Calculated properties

At the rev-vdW-DF2//r2SCAN+rVV10 level, the reaction O-[C3H9Si]* + LaCp3 → O-La(C5H5)2* + [C3H9Si]C5H5 (LaCp3 = tris(cyclopentadienyl)lanthanum) at a full inhibitor layer of (dimethylamino)trimethylsilane (bound by SiMe3(NMe2) + H* → SiC3H9* + C2H7N; 2.5 per nm²), less one molecule per cell, on amorphous HfO2 surface with an OH density of 6.7 nm⁻² (1.19 nm² surface unit cell) (remark: not checked against measurements; a spectator ligand has slipped on or left its metal; one patch of a glass that a learned potential made) shows a transition-state energy (relative to the separated reactants) of 1.41 eV and an activation barrier (from the adsorbed state) of 2.50 eV. According to transition-state theory on r2SCAN+rVV10, the reaction Ru(tmm)(CO)3 → Ru(tmm)(CO)2* + CO* (and then CO leaves to the gas; Ru(tmm)(CO)3 = tricarbonyl(trimethylenemethane)ruthenium) on Cu(100)-c(2×2)-Cl (fourfold hollow sites) (in-plane cell area 1.01 nm², pressure of the gas 10 Pa) (remark: this method missed its lab check on sticking probabilities; a higher saddle may lie on the way) has a Arrhenius activation energy of the reaction from the adsorbed state (250 °C) of 2.16 eV, a log10 of the prefactor of the reaction from the adsorbed state in s⁻¹ (250 °C) of 13.1, a log10 of the rate constant of the reaction from the adsorbed state in s⁻¹ (250 °C) of -7.8, a log10 of the reverse rate constant in s⁻¹ (250 °C) of 6.0 and a log10 of the reaction probability per collision (250 °C) of -21.1. At the r2SCAN+rVV10 level, the reaction [C8H17S]* + Ru(EtCp)2 → EtCp* + [C8H17S]Ru(EtCp) (Ru(EtCp)2 = bis(ethylcyclopentadienyl)ruthenium) at a full inhibitor layer of 1-octanethiol (bound by OctSH → C8H17S* + ½ H2; 5.6 per nm²) on clean TiN(100) surface (1.78 nm² surface unit cell) (remark: not checked against measurements; from a constrained structure, not a true saddle) shows a transition-state energy (relative to the separated reactants) of 12.60 eV. At the rev-vdW-DF2//r2SCAN+rVV10 level, the reaction HfCp(NMe2)3 → C11H22HfN3* + H* (by C-H scission; HfCp(NMe2)3 = (cyclopentadienyl)tris(dimethylamido)hafnium) at a full inhibitor layer of butyl(dimethylamino)dimethylsilane (bound by SiMe2(nBu)(NMe2) → SiC8H20N* + ½ H2; 1.9 per nm²) on clean Ru(0001) surface (1.57 nm² surface unit cell) (remark: not checked against measurements; the inhibitors move aside, over an unknown barrier) shows a transition-state energy (relative to the separated reactants) of 0.80 eV, an activation barrier (from the adsorbed state) of 1.47 eV and a shift of the transition-state energy by the inhibitor (inhibited less uninhibited surface, each at its best site) of 3.13 eV. At the HSE06-D3(BJ)//r2SCAN+rVV10 level, the reaction C10H23OSi* + H* → C10H24OSi at a full inhibitor layer of (dimethylamino)dimethyl(octyl)silane (bound by SiMe2(nOct)(NMe2) + H* → SiC10H23* + C2H7N; 2.8 per nm²) on amorphous SiO2 surface with an OH density of 4.1 nm⁻² (1.45 nm² surface unit cell) (remark: r2SCAN+rVV10 missed its lab check on layers' densities and losses; a higher saddle may lie on the way; an unconfirmed saddle; one patch of a glass that a learned potential made; the slab has a lower form) shows an activation barrier of 1.80 eV. According to r2SCAN+rVV10, the reaction Ru(cymene)(chd) → C16H21Ru* + H* (by C-H scission, and then H2O leaves to the gas, taking the surface's OH with it; Ru(cymene)(chd) = (1,3-cyclohexadiene)(p-cymene)ruthenium) on w-CoO(0001) with a bridging OH density of 5.7 × 10¹⁴ cm⁻² (Co native oxide model) (1.40 nm² surface unit cell) has a length of the new H-O bond in the product of 0.97 Å and a length of the new C-Co bond in the product of 2.04 Å. According to transition-state theory on rev-vdW-DF2//r2SCAN+rVV10, the reaction C8H18O3P* + H2O → OctPO3H2 + OH* at a full inhibitor layer of octylphosphonic acid (bound by OctPO3H2 → PC8H18O3* + ½ H2; 5.4 per nm²) on clean W(110) surface (in-plane cell area 1.48 nm², pressure of the gas 10 Pa) (remark: r2SCAN+rVV10 missed its lab check on layers' densities and losses; with estimated vibrations) has a log10 of the rate constant of the reaction from the adsorbed state in s⁻¹ (250 °C) of 8.5. According to transition-state theory on rev-vdW-DF2//r2SCAN+rVV10, the reaction Ru(tmm)(CO)3 → Ru(tmm)(CO)2* + CO* (Ru(tmm)(CO)3 = tricarbonyl(trimethylenemethane)ruthenium) on Mo(110) + (2×1)-O(3-fold hollow) at θ = 1/2 (in-plane cell area 1.12 nm², pressure of the gas 10 Pa) (remark: this method missed its lab check on sticking probabilities; a lower, reacted state exists; the product can fall back, so it assumes a further step that takes 1 s) has a log10 of the net rate per site in s⁻¹, ignoring competing reactions (150 °C) of -4.9, a log10 of the net rate per site in s⁻¹, ignoring competing reactions (250 °C) of -6.9, a log10 of the net rate per site in s⁻¹, ignoring competing reactions (350 °C) of -8.2 and a log10 of the net rate per site in s⁻¹, ignoring competing reactions (450 °C) of -9.2. At the HSE06-D3(BJ)//r2SCAN+rVV10 level, the reaction N-H* + Ir(MeCp)(chd) → N-Ir(chd)* + MeCpH (Ir(MeCp)(chd) = (1,3-cyclohexadiene)(methylcyclopentadienyl)iridium) on a-Si3N4 slab terminated by NH2 (4.3 nm⁻²) and NH (4.3 nm⁻²) (1.16 nm² surface unit cell) (remark: not checked against measurements; includes a surface proton's move; its edge-sharing tetrahedra may be unusually reactive; one patch of a glass that a learned potential made; the slab has a lower form) shows a reaction energy (from the separated reactants to the adsorbed products) of 0.22 eV, a reaction energy (from the separated reactants to the separated products) of 0.79 eV and a desorption energy of the gaseous product of 0.58 eV. At the transition-state theory on rev-vdW-DF2//r2SCAN+rVV10 level, the reaction MoCl5 → MoCl4* + Cl* at a full inhibitor layer of bis(dimethylamino)dimethylsilane (bound by SiMe2(NMe2)2 → SiC4H12N* + C2H6N*; 1.3 per nm²) on bare C54-TiSi2(001) (1.57 nm² cell, gas at 10 Pa) (remark: not checked against measurements; from a constrained structure, not a true saddle; other bonds change too; the inhibitors move aside, over an unknown barrier; the slab has a lower form; with estimated vibrations) shows a log10 of the reverse rate constant in s⁻¹ (400 °C) of 11.8. According to HSE06-D3(BJ)//r2SCAN+rVV10, the reaction C4H10O3P* + H2 → BuPO3H2 + H* at a full inhibitor layer of butylphosphonic acid (bound by BuPO3H2 + H* → PC4H10O3* + H2; 5.1 per nm²) on Si(100)-(2×1):H with one H per dimer atom (1.18 nm² surface unit cell) (remark: r2SCAN+rVV10 missed its lab check on layers' densities and losses; from a constrained structure, not a true saddle) has an activation barrier (from the adsorbed state) of 2.78 eV and a transition-state energy (relative to the separated reactants) of 2.71 eV. At the transition-state theory on optB88-vdW//r2SCAN+rVV10 level, MoOCl4 adsorbed on Si0.5Ge0.5(100)-2×1 surface with one hydrogen atom bonded to each end of every dimer (in-plane cell area 1.22 nm², pressure of the gas 10 Pa) (remark: not checked against measurements; an electron probably moves on adsorption; one random arrangement of the alloy) shows a log10 of the equilibrium fractional coverage by the intact molecule, ignoring reactions (250 °C) of -3.5. At the HSE06-D3(BJ)//r2SCAN+rVV10 level, H2 adsorbed on a full inhibitor layer of ethanol (bound by EtOH + OH* → C2H5O* + H2O; 3.4 per nm²) on amorphous MoO3, OH coverage 4.1 nm⁻² (native MoOx model) (1.46 nm² surface unit cell) (remark: r2SCAN+rVV10 missed its lab check on layers' densities and losses; one patch of a glass that a learned potential made) shows a molecular adsorption energy (negative if bound) of -0.15 eV.